Simulation summary

Task: estimate the RPBE result for off-center F on Ti's site in Al3Ti (space group I4/mmm) (D022 structure) (remark: not checked against measurements).
Answer: formation energy relative to the most stable F site in the extreme Al-rich limit, where a native defect has zero formation energy 0.00 eV, formation energy relative to the most stable F site in the extreme Ti-rich limit, where a native defect has zero formation energy 0.63 eV and relative formation energy of F (most stable site = 0) at chemical potentials midway between the two limits 0.00 eV